Simulation summary

1. V₃CN₂ (R32): LDA average volume per atom 8.4 Å³ per atom
2. Y3TaO7 (C2221), -1% uniaxial strain along [010]: PBEsol conduction-band effective mass 1.12 m0